Simulation summary

| Compound | Space group | System | Theory | Result |
|---|---|---|---|---|
| PdPt2Co | R-3m | (11-20)-oriented surface, 4.1 Å film | HSE06 | density of states within about 0.2 eV of the Fermi energy 0.331 states/eV per atom; spin polarization around the Fermi energy -17.57 %; max. atomic spin moment ms 2.464 Bohr magnetons |
| Zr2Ni2Sn | P42/mnm | (100) surface, 14.0 Å film | HSEsol | density of states within about 0.2 eV of the Fermi energy 0.484 states/eV per atom |
| SnInCu2 | Pmmn | (001)-oriented surface, 14.2 Å film | r2SCAN | density of states within about 0.2 eV of the Fermi energy 0.360 states/eV per atom |
| NbTi2C2N | I4mm | - | PBEsol | density of states within about 0.2 eV of the Fermi energy 0.350 states/eV per atom; VRH shear modulus G 204.7 GPa; modulus of elasticity (Hill average) 498.5 GPa; single-crystal elastic constant C11 554.7 GPa; single-crystal elastic constant C12 193.8 GPa; single-crystal elastic constant C13 140.5 GPa |